In2Al2N3P (Pmm2), in the Ga2Al2N3P lattice / GGA-PBE / near-Fermi-level density of states (DOS, window half-width ≈ 0.2 eV): 0.054 states/eV per atom
α-Ti (P6_3/mmc) / PBE+SOC / near-Fermi-level density of states (DOS, window half-width ≈ 0.2 eV): 1.035 states/eV per atom
rock-salt YSe (Fm-3m), -1.2% biaxial strain parallel to (001) / r²SCAN / near-Fermi-level density of states (DOS, window half-width ≈ 0.2 eV): 0.476 states/eV per atom / mean Fermi velocity ⟨v_F⟩: 8.694 10⁵ m/s / strain energy: 5.004 meV/atom / mean in-plane stress σ_∥ (positive = tensile): -2.872 GPa
FeSbSe4 (P-6m2) / GGA-PBE / near-Fermi-level density of states (DOS, window half-width ≈ 0.2 eV): 0.575 states/eV per atom / spin polarization around the Fermi energy: -23.40 % / largest single-site spin moment (m_max): 2.000 Bohr magnetons
rock-salt AlAs (Fm-3m) / PW91 / near-Fermi-level density of states (DOS, window half-width ≈ 0.2 eV): 0.395 states/eV per atom / mean Fermi velocity ⟨v_F⟩: 7.452 10⁵ m/s
Na2Al2SiSb (P4mm) / LDA (remark: doubtful) / near-Fermi-level density of states (DOS, window half-width ≈ 0.2 eV): 0.298 states/eV per atom
ReSSe, 2D form / SCAN / near-Fermi-level density of states (DOS, window half-width ≈ 0.2 eV): 0.398 states/eV per atom
InAlNSb (P3m1), under +4.5% shear between [11-20] and [1-100] / GGA-PBEsol / near-Fermi-level density of states (DOS, window half-width ≈ 0.2 eV): 0.238 states/eV per atom / τ: 0.777 GPa
Sn2C3 (R3m) / rVV10 / near-Fermi-level density of states (DOS, window half-width ≈ 0.2 eV): 0.204 states/eV per atom
Pt2PdGe2 (Amm2), at 2.5 GPa / optB86b-vdW / near-Fermi-level density of states (DOS, window half-width ≈ 0.2 eV): 0.400 states/eV per atom
bcc Nb, +2% biaxial strain parallel to (001) / r²SCAN / near-Fermi-level density of states (DOS, window half-width ≈ 0.2 eV): 1.491 states/eV per atom / mean Fermi velocity ⟨v_F⟩: 5.558 10⁵ m/s / mean in-plane stress σ_∥ (positive = tensile): 4.099 GPa
hexagonal close-packed Al, under +1.5% shear between [1-100] and [11-20] / GGA-PBEsol (remark: doubtful: the differences between the cells may be largely numerical noise or rounding) / near-Fermi-level density of states (DOS, window half-width ≈ 0.2 eV): 0.413 states/eV per atom / mean Fermi velocity ⟨v_F⟩: 14.95 10⁵ m/s
TaAl (P4/mmm) / GGA-PBE (remark: doubtful) / near-Fermi-level density of states (DOS, window half-width ≈ 0.2 eV): 0.370 states/eV per atom
Zr6MnTe2 (P-62m) / GGA-PBE / near-Fermi-level density of states (DOS, window half-width ≈ 0.2 eV): 0.830 states/eV per atom / spin polarization around the Fermi energy: -15.63 % / largest single-site spin moment (m_max): 1.417 Bohr magnetons
Ta2NbC3 (P-3m1) / GGA-PBEsol / near-Fermi-level density of states (DOS, window half-width ≈ 0.2 eV): 0.319 states/eV per atom / isotropic shear modulus μ (Hill approximation): 227.9 GPa / aggregate Young's modulus Y (VRH): 557.6 GPa / C11: 627.7 GPa / C12: 168.8 GPa / C13: 213.2 GPa
VSe2, 2D form, in the VS2 lattice / PW91 (remark: doubtful) / near-Fermi-level density of states (DOS, window half-width ≈ 0.2 eV): 0.761 states/eV per atom